aragonite CaCO$_3$ / HSE06 with spin-orbit coupling where it matters, at 300 K / electron density-of-states effective mass (HSE06) 0.99 m0
Cu$_2$CaO$_4$ (I4$_1$/a, tetragonal) / HSE06 with spin-orbit coupling where it matters, at 300 K / electron density-of-states effective mass (HSE06) 2.14 m0
ZrSi2O6 (C2/c) / HSE06 with spin-orbit coupling where it matters, at 300 K / electron density-of-states effective mass (HSE06) 14.48 m0
Al$_2$Ca$_3$O$_6$ (I4/mmm, tetragonal) / HSE06 with spin-orbit coupling where it matters, at 300 K / electron density-of-states effective mass (HSE06) 0.59 m0
GaZn$_2$AsN$_4$ (I$\bar{4}$, tetragonal) / HSE06 with spin-orbit coupling where it matters, at 300 K / electron density-of-states effective mass (HSE06) 0.22 m0
SnSe$_{15}$O$_{32}$ (Cm, monoclinic), carriers: electrons / HSE06 with spin-orbit coupling where it matters, at 300 K / electron density-of-states effective mass (HSE06) 2.26 m0
Ta$_3$InO$_9$ (C2/c, monoclinic) / HSE06 with spin-orbit coupling where it matters, at 300 K / electron density-of-states effective mass (HSE06) 3.54 m0
GaScO$_3$ (C2/m, monoclinic) / HSE06 with spin-orbit coupling where it matters, at 300 K / electron density-of-states effective mass (HSE06) 0.45 m0
fergusonite NbLaO$_4$ (C2/c, monoclinic) / HSE06 with spin-orbit coupling where it matters, at 300 K / electron density-of-states effective mass (HSE06) 1.54 m0
In2Si2O7 (C2/m) / HSE06 with spin-orbit coupling where it matters, at 300 K / electron density-of-states effective mass (HSE06) 0.38 m0
Ga$_2$Cd$_2$O$_5$ (R3m, rhombohedral) / HSE06 with spin-orbit coupling where it matters, at 300 K / electron density-of-states effective mass (HSE06) 0.22 m0
Mg$_3$BaGeN$_4$ (Cm, monoclinic) / HSE06 with spin-orbit coupling where it matters, at 300 K / electron density-of-states effective mass (HSE06) 0.52 m0
AlAsO4 (P3121) / HSE06 with spin-orbit coupling where it matters, at 300 K / electron density-of-states effective mass (HSE06) 0.49 m0
K2Re3S6 (C2/c), carriers: electrons / HSE06 with spin-orbit coupling where it matters, at 300 K / electron density-of-states effective mass (HSE06) 2.70 m0
Ga$_4$CaO$_7$ (C2/c, monoclinic) / HSE06 with spin-orbit coupling where it matters, at 300 K / electron density-of-states effective mass (HSE06) 0.38 m0
spinel Ga$_2$ZnO$_4$ (Fd$\bar{3}$m, cubic) / HSE06 with spin-orbit coupling where it matters, at 300 K / electron density-of-states effective mass (HSE06) 0.28 m0